RPBE predicts that a (010) slab of orthorhombic TiGeSi (No. 43) (6.5-Å-thick slab) has a density of states N(E) averaged over approximately E_F ± 0.2 eV of 0.982 states/eV per atom.
HSE06@PBE predicts that tetragonal KSn2Br5 (No. 140) has a calculated largest gap near E_F of 3.243 eV and a calculated electronic gap between occupied and empty levels of 3.243 eV.
PBEsol gives the (11-20) surface of TiTaSi2 (P-6m2) (8.7 Å film) an average nearest-neighbor distance ⟨d_NN⟩ of 2.564 Å, a distance between the top and bottom atomic planes of the slab of 7.152 Å and a separation of the closest pair of atoms of 2.528 Å.
r2SCAN gives a (010) slab of γ-yttrium disilicate (No. 14) (16.2-Å-thick slab) an average nearest-neighbor distance ⟨d_NN⟩ of 1.735 Å, a distance between the top and bottom atomic planes of the slab of 15.25 Å and a separation of the closest pair of atoms of 1.612 Å.
PBE predicts that the (10-11) surface of BaCd2P2 (P-3m1) (6.9 Å film) has an EA of 2.58 eV.
PBE0@PBE predicts that hexagonal LiSe (No. 194) has a calculated energy gap of 1.59 eV.
revPBE predicts that a (110) slab of B1 lead selenide (10.8-Å-thick slab) has an EA of 3.96 eV. Experimentally, PbSe (Fm-3m) has an electron affinity of 4.2 eV.
PBEsol gives iron at the tin position in orthorhombic BaAg2SnS4 (No. 23) (1 in every 4 substituted) (remark: doubtful: the moment doesn't fit the electron count, so bands are partly filled on this k-mesh) a total magnetic moment per cell of 4.817 Bohr magnetons and a largest single-site spin moment (m_max) of 3.419 Bohr magnetons.
PET-OMat-S (machine-learned potential) gives the (100) surface of RuGa3 (P42/mnm) (12.8 Å film) a specific surface energy of 1.75 J m⁻².
TASK predicts that monoclinic ordered Sn0.25Ge0.5Si0.25O2 (No. 6) has a hole effective mass (harmonic mean over directions) of 1.458 m0.
PBEsol gives the (110) surface of CsCl-type LiHg (Pm-3m) (11.5 Å film) a work function φ of 3.76 eV.
rev-vdW-DF2 predicts that a 2D form of rhombohedral GST124 (No. 160) (1-layer) (remark: doubtful) has an EA of 4.85 eV.